gas-phase dissociative ionization e⁻ + InMe(NEt2) → InMe⁺ + NEt2 + 2 e⁻ by ωB97M-V//ωB97X-D3(BJ) (remark: not checked against measurements) → thermodynamic threshold energy at 0 K 8.42 eV
dissociative electron attachment to gas-phase NbH producing Nb⁻ and H by PBE0-D3(BJ)//ωB97X-D3(BJ) (remark: not checked against measurements; an atom's spin-orbit lowering may be too small) → thermodynamic threshold energy at 0 K 2.06 eV
gas-phase electron-impact dissociative ionization RhHCl + e⁻ → H⁺ + RhCl + 2e⁻ by PBE0-D3(BJ)//ωB97X-D3(BJ) (remark: not checked against measurements) → thermodynamic threshold energy at 0 K 16.09 eV
gas-phase EI fragmentation OsOF<sub>2</sub> + e⁻ → [OsOF]⁺ + F + 2e⁻ by PBE0-D3(BJ)//ωB97X-D3(BJ) (remark: not checked against measurements; a ground state's spin is unsure) → thermodynamic threshold energy at 0 K 14.29 eV
electron-impact fragmentation of GeH<sub>2</sub>(PH<sub>3</sub>) gas into the anion GeH<sub>2</sub>⁻ and the cation PH<sub>3</sub>⁺ by ωB97M-V//ωB97X-D3(BJ) (remark: not checked against measurements) → thermodynamic threshold energy at 0 K 9.59 eV
the gas-phase dissociative electron attachment e⁻ + CrO2I2 → CrOI2 + O⁻ by CCSD(T)//ωB97X-D3(BJ) (remark: not checked against measurements; some of this molecule's thresholds have a large triples correction; spin-contaminated) → thermodynamic threshold energy at 0 K 3.30 eV
gas-phase dissociative ionization e⁻ + SiH(NsBu2) → SiH⁺ + NsBu2 + 2 e⁻ by B2GP-PLYP-D3(BJ)//ωB97X-D3(BJ) (remark: not checked against measurements) → thermodynamic threshold energy at 0 K 11.85 eV
gas-phase dissociative ionization e⁻ + SiF2(NHMe) → SiF(NHMe) + F⁺ + 2 e⁻ by CCSD(T)//ωB97X-D3(BJ) (remark: not checked against measurements) → thermodynamic threshold energy at 0 K 21.80 eV
the gas-phase dissociative ionization e⁻ + GeOF2 → GeOF + F⁺ + 2 e⁻ by B2GP-PLYP-D3(BJ)//ωB97X-D3(BJ) (remark: not checked against measurements) → thermodynamic threshold energy at 0 K 22.12 eV
gas-phase electron-impact dissociative ionization WF<sub>4</sub>Cl + e⁻ → F⁺ + WF<sub>3</sub>Cl + 2e⁻ by PBE0-D3(BJ)//ωB97X-D3(BJ) (remark: not checked against measurements; a ground state's spin is unsure) → thermodynamic threshold energy at 0 K 22.31 eV
the gas-phase dissociative ionization e⁻ + Ru(CO)4(N2) → Ru(CO)3(N2) + CO⁺ + 2 e⁻ by B2GP-PLYP-D3(BJ)//ωB97X-D3(BJ) (remark: not checked against measurements) → thermodynamic threshold energy at 0 K 15.24 eV
gas-phase ion-pair formation e⁻ + RuCp(CO)2 → RuCp(CO)⁻ + CO⁺ + e⁻ by PBE0-D3(BJ)//ωB97X-D3(BJ) (remark: not checked against measurements) → thermodynamic threshold energy at 0 K 15.21 eV
dissociative ionization of gaseous Ni(PF<sub>3</sub>)<sub>2</sub> by electron impact to give Ni(PF<sub>3</sub>) + PF<sub>3</sub>⁺ + 2 e⁻ by B2GP-PLYP-D3(BJ)//ωB97X-D3(BJ) (remark: not checked against measurements) → thermodynamic threshold energy at 0 K 13.08 eV
free-electron capture by gas-phase Si<sub>2</sub>F<sub>6</sub> with loss of neutral SiF<sub>3</sub> to form SiF<sub>3</sub>⁻, parent molecule: hexafluorodisilane by CCSD(T)//ωB97X-D3(BJ) (remark: not checked against measurements) → thermodynamic threshold energy at 0 K 1.33 eV
the gas-phase ion-pair formation e⁻ + Sn(NMe2)3 → Sn(NMe2)2⁺ + NMe2⁻ + e⁻ by ωB97M-V//ωB97X-D3(BJ) (remark: not checked against measurements) → thermodynamic threshold energy at 0 K 7.43 eV
WO⁻ + F dissociation channel of electron attachment to an isolated WOF molecule by B2GP-PLYP-D3(BJ)//ωB97X-D3(BJ) (remark: not checked against measurements) → thermodynamic threshold energy at 0 K 4.96 eV